Formula & Symmetry & System & Method & Remark & Result \\
\hline
BiSbTe & Pnma & free carriers (electrons) & HSE06 + SOC & - & highest power factor over relaxation time (with a coefficient of at least 100 microvolt per K, 600 K) 33 ×10¹⁰ W/(m K² s) \\
Bi$_{2}$SeS$_{2}$ & R-3m & free carriers (electrons) & r²SCAN + SOC & The undoped crystal's own electrons and holes change the coefficient by 10 μV/K or more up to 10¹⁸ per cm³ at 600 K and up to 10¹⁹ at 900 K, and the second set's often at heavier doping and lower temperature too. Those values hang on the gap, and on giving electrons and holes the same relaxation time. r2SCAN usually makes a gap too narrow. HSE06 gives these bands a gap of 0.62 eV & Seebeck coefficient at 900 K (doping 1e+18 per cm³) -119 μV/K; Seebeck coefficient at 900 K (doping 1e+19 per cm³) -196 μV/K; Seebeck coefficient at 900 K (doping 1e+20 per cm³) -129 μV/K \\
LiCaP3O9 & P-1 & - & r²SCAN & - & electronic permittivity 2.56; ionic permittivity 4.07; refractive index 1.60; birefringence 0.028; reflectance below the gap 0.053; electronic polarisability 13.5 Å³ per formula unit \\
Mg4MnSe5 & Cm & - & r²SCAN+rVV10 and HSE06 & - & highest polar longitudinal frequency 341 cm-1 \\
Ag$_{2}$HgGeTe$_{4}$ & I-4 & 300 K & r²SCAN+rVV10 & - & lattice thermal conductivity within one 100 nm grain (a) 0.39 W/(m K); lattice thermal conductivity within one 100 nm grain (b) 0.39 W/(m K); lattice thermal conductivity within one 100 nm grain (c) 0.28 W/(m K) \\
HfFeIrAl & F-43m & - & r²SCAN + SOC & The undoped crystal's own electrons and holes change the coefficient by 10 μV/K or more up to 10¹⁹ per cm³ at 600 K and up to 10²⁰ at 900 K, and the second set's often at heavier doping and lower temperature too. Those values hang on the gap, and on giving electrons and holes the same relaxation time. HSE06 gives these bands a gap of 1.40 eV & undoped conductivity over relaxation time (300 K) 0.00092 ×10¹⁸ per Ω m s; undoped conductivity over relaxation time (600 K) 0.19 ×10¹⁸ per Ω m s; undoped conductivity over relaxation time (900 K) 1.4 ×10¹⁸ per Ω m s \\
SrGa$_{2}$SnO$_{6}$ & R-3 & - & r²SCAN & - & mean phonon frequency (Sr) 129 cm-1; mean phonon frequency (Ga) 232 cm-1; mean phonon frequency (Sn) 214 cm-1; mean phonon frequency (O) 452 cm-1 \\
lithium rubidium molybdate (RbLiMoO$_{4}$) & Cc & free carriers (electrons) & r²SCAN + SOC & The electrons are so heavy that they may hop rather than move in bands, which the calculation assumes & Seebeck coefficient at 600 K (doping 1e+18 per cm³) -813 μV/K; Seebeck coefficient at 600 K (doping 1e+19 per cm³) -614 μV/K; Seebeck coefficient at 600 K (doping 1e+20 per cm³) -416 μV/K; Seebeck coefficient at 600 K (doping 1e+21 per cm³) -216 μV/K \\
chalcopyrite GaAlN$_{2}$ & - & 300 K & r²SCAN & - & lattice thermal conductivity (a) 98 W/(m K); lattice thermal conductivity (b) 98 W/(m K); lattice thermal conductivity (c) 100 W/(m K) \\
aluminium monoxycarbide (Al$_{2}$CO) & P-4m2 & - & r²SCAN & - & isochoric specific heat at 298 K 0.800 J/(g K) \\
InTeI & P2$_{1}$/c & 300 K & r²SCAN+rVV10 & - & median speed (heat carriers along the worst direction) 0.56 km/s; median lifetime (heat carriers along the worst direction) 9.3 ps \\
3R-Lu$_{2}$CCl$_{2}$ & - & 300 K & r²SCAN+rVV10 & - & frequency below which heat is carried in 100 nm grains (50%) 82 cm-1; frequency below which heat is carried in 100 nm grains (90%) 183 cm-1 \\